Simulation summary

Ge2N2O (110) in Cmc2_1, #36, 9.8 Å film by PET-OMat-S (machine-learned potential) → surface formation energy 1.3 J/m²